Computed values

formula, case, functional, remark, result
N on O's site in amorphous In-Zn oxide (In:Zn = 1:2), "at an O site originally bonded to In at 2.11 Å, In at 2.13 Å, In at 2.26 Å, In at 2.32 Å", DD-PBE0, "a learned potential made the glass; not checked against measurements, and a related check on crystals missed; one site in one model; includes a lasting rearrangement of the glass", transition level below conduction band (+1/-1) 0.90 eV; transition level above valence band (+1/-1) 1.83 eV
F on O's site in amorphous In-Ga-Zn oxide (In:Ga:Zn = 1:4:1), "at an O site originally bonded to Zn at 1.96 Å, Zn at 1.98 Å, Ga at 2.02 Å, In at 2.17 Å", hybrid DFT (HSE06), a learned potential made the glass; not checked against measurements; one site in one model, transition level below conduction band (+1/-1) -0.28 eV
O at an interstitial site in amorphous InGaZnO4 formed by cooling at 270 K/ps, "where the defect of charge 0 is a peroxide species, first O coordinated to Ga at 1.95 Å and Zn at 2.02 Å, second to Zn at 1.95 Å and In at 2.15 Å", HISS, "a learned potential made the glass; not checked against measurements, and a related check on crystals missed; a single hole may be bound too weakly; one site in one model", transition level below conduction band (0/-1) 1.00 eV; transition level below conduction band (-1/-2) 1.77 eV; transition level above valence band (0/-1) 2.42 eV; transition level above valence band (-1/-2) 1.66 eV
interstitial O in amorphous In-Ga-Zn oxide (In:Ga:Zn = 5:1:6), "at a site where it rests at charge 0 as a peroxide ion, with O bonded to In at 2.24 Å, In at 2.31 Å, Zn at 2.42 Å, and O bonded to In at 2.20 Å, In at 2.31 Å, In at 2.35 Å", HSE06 (relaxed in HSE06), "a learned potential made the glass; not checked against measurements, and a related check on crystals missed; the RPA puts such levels lower in energy; one site in one model", transition level below conduction band (0/-2) 0.65 eV
F on O's site in amorphous In-Ga-Zn oxide (In:Ga:Zn = 1:3:2), "at an O site originally bonded to Ga at 1.82 Å, Zn at 1.99 Å, Zn at 2.00 Å, Zn at 2.02 Å", hybrid DFT (HSE06), a learned potential made the glass; not checked against measurements; one site in one model, transition level below conduction band (+1/-1) -0.39 eV
K adsorbed on free-standing single-layer h-BN, -, r2SCAN+rVV10, the conduction band edge is a weakly bound state; such values missed their lab check, transition level below conduction band (+1/0) 2.39 eV
an O vacancy in amorphous In-Ga-Zn oxide (In:Ga:Zn = 5:1:3), 168-atom sample no. 5, HISS, a learned potential made the glass; not checked against measurements; corrected for the glass's own relaxation, "transition level below conduction band (+2/0, between each charge's most stable site) 0.04 eV"
interstitial O in amorphous In-Ga-Zn oxide (In:Ga:Zn = 1:1:2), "at a site where it rests at charge 0 as a peroxide ion, with O bonded to Ga at 1.90 Å, In at 2.47 Å, and O bonded to Ga at 1.89 Å, Zn at 2.03 Å", hybrid DFT (HSE06), "a learned potential made the glass; not checked against measurements, and a related check on crystals missed; the RPA puts such levels lower in energy; one site in one model; includes a lasting rearrangement of the glass", transition level below conduction band (0/-2) 0.78 eV
interstitial O2 molecule in a-InGaZnO of composition In:Ga:Zn = 2:1:3, mean over sites beside voids, DFT (r2SCAN), "a learned potential made the glass; not checked against measurements, and a related check on crystals missed", transition level below conduction band (0/-2) 0.44 eV; transition level below conduction band (0/-1) 0.46 eV; transition level below conduction band (-1/-2) 0.43 eV
amorphous indium gallium oxide (2:1 In:Ga) with one O replaced by F, "oxygen site, original nearest neighbors: Ga 1.84 Å, In 2.11 Å, In 2.20 Å", DD-PBE0, a learned potential made the glass; not checked against measurements; one site in one model, transition level below conduction band (+1/-1) -0.64 eV
vacant O site in amorphous In–Ga–Zn oxide (In:Ga:Zn = 4:2:3), "168-atom supercell, sample 3", DD-PBE0, a learned potential made the glass; not checked against measurements; corrected for the glass's own relaxation, "transition level below conduction band (+2/0, between each charge's most stable site) 0.01 eV"
interstitial molecular O2 in amorphous indium gallium oxide (In:Ga = 1:2), "adjacent to a void, where the 0 charge state is a spin-triplet O2 molecule with one O coordinated to In at 2.48 Å and the other to no cation", hybrid DFT (HSE06), "a learned potential made the glass; not checked against measurements, and a related check on crystals missed; one site in one model", transition level below conduction band (0/-2) 0.79 eV; transition level below conduction band (0/-1) 0.83 eV; transition level below conduction band (-1/-2) 0.75 eV